Q: What does a mean-field microkinetic model on optB88-vdW//rev-vdW-DF2 (worse than guessing on published processes) give for thermal atomic layer deposition of Mo3Si from MoCl5, followed by SiHCl3 and then H2, on the Si-terminated Mo3Si(110) surface (doses: 10 Pa for 2 s then 100 Pa for 10 s then 100 Pa for 10 s, with 5 s purges) (remark: this model missed its lab check; some by-products' volatility is assumed; etching; that may be false, as this functional puts deposition too far uphill; the amount may depend on the film's assumed reach)?
A: The net Mo growth per cycle (400 °C) is -10 atoms/nm² and the net Si growth per cycle (400 °C) is -3.5 atoms/nm².

Q: What does a mean-field microkinetic model on rev-vdW-DF2 (worse than guessing on published processes) give for thermal ALD of Mo on Mo(111) from MoCl4, then O2, then H2 (doses: 10 Pa for 2 s then 100 Pa for 10 s then 100 Pa for 10 s, with 5 s purges) (remark: this model missed its lab check; saturation is unsure, as dense layers rebuild the surface; no growth of Mo, with solid MoO2 favoured; that may be false, as this functional puts deposition too far uphill)?
A: The net Mo growth per cycle (100 °C) is 0.00 atoms/nm² and the net Mo growth per cycle (200 °C) is 0.00 atoms/nm².

Task: estimate the a mean-field microkinetic model on RPBE//rev-vdW-DF2 (worse than guessing on published processes) result for the MoSi2 film grown by thermal ALD from successive MoCl5, SiCl4 and H2 exposures, in that order, on Si-terminated tetragonal-phase MoSi2(112) (doses: 10 Pa for 2 s then 100 Pa for 10 s then 100 Pa for 10 s, with 5 s purges) (remark: this model missed its lab check; some by-products' volatility is assumed; saturation is unsure, as dense layers rebuild the surface; no growth of MoSi2, with solid MoCl2 favoured; that may be false, as this functional puts deposition too far uphill).
Answer: net Mo growth per cycle (100 °C) -0.019 atoms/nm² and net Si growth per cycle (100 °C) -0.038 atoms/nm²